{"compound": "SnSi7C8", "space_group": "Cm", "method": "PBE", "a-axis lattice constant [Å]": 21.39, "cell length b [Å]": 3.153, "c-axis lattice parameter [Å]": 5.471, "mass density [g/cm3]": 3.829, "mean nearest-neighbour (NN) spacing [Å]": 1.903, "conventional unit cell angle β [deg]": 104.8}
{"compound": "In3ScAl2N6", "space_group": "P31m", "method": "PET-MAD-S 1.6 (machine-learned potential)", "stiffness matrix element C44 [GPa]": 65.38, "Voigt-Reuss-Hill Poisson ratio ν_VRH": 0.309, "longitudinal wave speed cL in a polycrystal [km/s]": 6.911, "aggregate shear-wave velocity VS [km/s]": 3.636, "θD from elastic constants [K]": 508.2}
{"compound": "Ni2PdSn", "space_group": "Fm-3m", "system": "keeping the Ni2CuSn lattice", "method": "optB88-vdW", "average DOS within approximately ±0.2 eV of the Fermi level [states/eV per atom]": 0.586, "mean Fermi velocity ⟨vF⟩ [10⁵ m/s]": 5.731, "largest local spin magnetic moment μ_spin [Bohr magnetons]": 0.000}
{"compound": "Sc6InN7", "space_group": "Immm", "method": "PET-MAD-S 1.6 (machine-learned potential)", "V/N [Å3/atom]": 11.5}